Computed values

| Crystal | Space group | System | Functional | Remark | Result |
|---|---|---|---|---|---|
| monoclinic hafnia | - | Bi-for-Hf substitution (Bi_Hf), charge 0, spin 1/2, about C1 symmetry, nucleus: O with 3 Hf at 2.15 to 2.23 Å and 1 Bi at 2.29 Å, 2.29 Å from the atom with the most spin | r2SCAN on HSE06 geometries | this charge is never the stable one | CQ(¹⁷O) -1.76 MHz; spin-up minus spin-down electron count in the atom's Voronoi cell 0.089 electrons |
| gas-phase addition MoO2(acac)2 + Si2H6 → MoO(SiH3O)(SiH3)(acac)2 | - | acac: acetylacetonate | ωB97M-V//ωB97X-D3(BJ) | not checked against measurements; a lower saddle may exist | H(TS) − H(separated reactants) at 298 K on the singlet (S = 0) surface 164.8 kJ mol⁻¹ |
| β-gallium(III) oxide | No. 12 | Ca-vacancy pair (Ca_Ga–V_O), charge +3, spin 1, on the Ga site with 4 O at a mean 1.84 Å and the O site with 3 Ga at a mean 1.91 Å, about C1 symmetry, nucleus: O with 3 Ga at 1.84 to 1.98 Å, 2.55 Å from the atom with the most spin | r2SCAN on HSE06 geometries | in a test radical the isotropic part was over 25% off the all-electron value | isotropic ¹⁷O hyperfine constant A_iso -17.3 MHz; anisotropic ¹⁷O hyperfine coupling constant b (A∥ = a + 2b) -13.1 MHz |
| zinc-blende indium(III) phosphide | - | Na-for-In substitution (Na_In), net magnetization 1 μB (q = -1), 0 μB (q = -2) | HSE06 | - | ε(-2/-1) − Ev 0.52 eV; Ec − ε(-2/-1) 0.83 eV |